First-principles data

| Compound | Space group | Functional | Calculated band gap [eV] | experiment |
|---|---|---|---|---|
| ordered In₀.₅Ga₀.₂₅Al₀.₂₅P | Amm2 | TASK | 2.13 | In0.5Ga0.25Al0.25P (alloy, F-43m): band gap 2.25 eV (disordered alloy, at direct-indirect crossover composition) |
| CaSrNF | R3m | hybrid DFT (HSE06) | 2.64 | - |